| crystal | space group | case | functional | remark | result |
|---|---|---|---|---|---|
| Ba4AsSe2 | Cmcm, orthorhombic | - | hybrid DFT (HSE06) | - | theoretical band gap 0.00 eV |
| TiRuRhIn | F-43m | (110) surface, 4.4 Å film | hybrid DFT (HSE06) | - | work function 4.57 eV |
| In2V2O7 | C2/m | - | hybrid DFT (HSE06) | - | theoretical widest gap near the Fermi level 2.033 eV; theoretical gap between filled and empty levels 0.959 eV; largest spin moment on one atom 0.875 μB |
| (10-10) InPdTb surface | P-62m, hexagonal | 6.6 Å thick layer | DFT (PBEsol) | - | theoretical band gap 0.00 eV |
| Nb4MoGe3 | C2/c | neutral Mo-on-Ge antisite (next to 2 Ge and 8 Nb), 32-atom cell, from the pure elements | PET-OMat-S (machine-learned potential) | - | formation energy 1.93 eV |
| Hg7Se2Te5 | Cm, monoclinic | bismuth substitutional on tellurium (site 2 of 5), with 20% bismuth | DFT (r2SCAN) | - | lattice constant a 15.21 Å; lattice constant b 4.524 Å; lattice constant c 13.88 Å; mean distance from the doped site to its 4 nearest neighbours 2.857 Å; change in volume per atom 0.657 % |
| BaCdP2O7 | P-1 | neutral P-on-Cd antisite, 44-atom cell | DFT (r2SCAN) | - | net spin moment of the cell 1 μB; largest spin moment on one atom 0.264 μB |
| (101) In4Pd surface | P4/nbm, tetragonal | 8.5 Å thick layer | DFT (PBEsol) | - | mean distance to the nearest neighbour 2.723 Å; distance between the film's outermost nuclei 7.122 Å; shortest distance between two atoms 2.686 Å |
| (100) Ni3Fe2Mn surface | C2/m, monoclinic | 11.1 Å thick layer | DFT (r2SCAN) | - | mean distance to the nearest neighbour 2.412 Å; distance between the film's outermost nuclei 10.05 Å; shortest distance between two atoms 2.300 Å |
| VCsS2O8 | P-3, trigonal | neutral lithium at an interstitial site, 36 atoms/cell | EV93 | - | net spin moment of the cell 7 μB; largest spin moment on one atom 2.166 μB |
| Y2Au2ZnHg2 | Cm | - | r²SCAN+SOC | doubtful: it includes the strain energy of another functional's geometry | energy of mixing from Y2Au2Zn3 and Y2Au2Hg3 in the C2/m structure -11.54 meV/atom |
| Ga3In2P3S3 | Pm, monoclinic | neutral phosphorus-site vacancy (next to 4 Ga), 33 atoms/cell | DFT (PBEsol) | doubtful | net spin moment of the cell 0.333 μB; largest spin moment on one atom 0.060 μB |
| ordered Mg0.5Zn0.5O | P3m1, trigonal | aluminum substitutional on zinc, 1 out of 9 | DFT (PBEsol) | - | substitution energy -2.56 eV |
| AgLaMg2 | F-43m, cubic | strontium substitutional on lanthanum, 1 out of 8 | hybrid DFT (HSE06) | - | substitution energy 0.92 eV |
| MgSrBa2 | P4mm, tetragonal | - | DFT (r2SCAN) | - | volume 52.1 Å³ per atom |
| VCa3N3 | Cmcm, orthorhombic | chromium substitutional on vanadium, 1 out of 4 | PET-OMat-S (machine-learned potential) | - | substitution energy 0.89 eV |